With r2SCAN (Freysoldt), we obtain for three-coordinated O vacancy next to the Sn dopant in HfO2 (Δμ(O) = −3.9 eV) a first-electron trap depth of 2.06 eV, a first-electron relaxation energy of 1.53 eV, an effective correlation energy U_eff of -0.531 eV and an E_bind of 0.379 eV.